[r2SCAN] monoclinic FePd6Au2 (C2/m): Fe-site Vzz = -1.91 ×10²¹ V/m², Fe-site field-gradient asymmetry parameter = 0.58
[r2SCAN+rVV10] rhombohedral Ba3CeCrS6 (R-3c): Ba-site Vzz = -6.32 ×10²¹ V/m², Ba-site field-gradient asymmetry parameter = 0.94, Ba NQCC (absolute value) = 36.1 MHz, highest-frequency Ba NQR line = 20.5 MHz, Cr-site Vzz = -0.57 ×10²¹ V/m², Cr-site field-gradient asymmetry parameter = 0.00
[r2SCAN] hexagonal AgTa3S6 (P63/mcm): Ag-site Vzz = -2.17 ×10²¹ V/m², Ag-site field-gradient asymmetry parameter = 0.00, S-site Vzz = -3.00 ×10²¹ V/m², S-site field-gradient asymmetry parameter = 0.86, S NQCC (absolute value) = 5.04 MHz, highest-frequency S NQR line = 2.81 MHz
[r2SCAN+rVV10] AcHIBr (R3m): I-site Vzz = 6.27 ×10²¹ V/m², I-site field-gradient asymmetry parameter = 0.00, I NQCC (absolute value) = 104 MHz, highest-frequency I NQR line = 31.3 MHz, Br-site Vzz = 1.05 ×10²¹ V/m², Br-site field-gradient asymmetry parameter = 0.00